Calculated properties

chlorinated monoclinic HfO2(-111), with 9.2 Cl per nm², ligand transfer Cl* + Ga(CH3)3 → CH3* + GaCl(CH3)2, which hands CH3 to a top Hf atom (originally bonded to 4 O and 3 Cl), 1.31 nm² cell
functional: r2SCAN+rVV10
remark: a far lower form of the product probably exists; includes the strain of a crowded layer
zero-point vibrational energy correction to the overall reaction energy, separated reactants to separated products: 0.03 eV

bare AlN(10-10), C atom (bonded to O and 2 C) of intact adsorbed hexafluoroacetylacetone (enol), coverage 1.08 per nm²
functional: r2SCAN+rVV10
remark: at best metastable, as a reacted form is lower
r(C-O): 1.32 Å
lower end of the C–C bond-length range: 1.34 Å
max. C-C bond distance: 1.49 Å
vertical offset Δz from the highest non-H atom of the pre-adsorption surface: 2.4 Å

amorphous Ga-Zn oxide (Ga:Zn = 2:1), Ga atom (bonded to 4 O; 3.79 Å from the defect) at an O vacancy (charge +2; the missing O was bonded to 2 Ga and 1 Zn; nearest metals Ga at 2.0 Å, Ga at 2.4 Å, Zn at 2.9 Å, Ga at 3.0 Å and Zn at 3.7 Å)
functional: r2SCAN
remark: not checked against measurements; a learned potential made the glass; includes a lasting rearrangement of the glass; without the cell's charged background, about 0.2 eV higher per unit of positive charge; with the core hole its sign may differ
Ga 1s XPS binding energy shift (initial-state approximation) referenced to the mean of all Ga sites in the defect-free film: 0.09 eV
initial-state gallium 1s core-electron binding energy minus that of the same atom without the defect: -0.23 eV

WO3 in P21/c, Y on the W site (YW)
functional: r2SCAN with HSE06 band edges
remark: a further charge may be stable
q_max (stable charge states): -1 e
lowest stable charge state: -3 e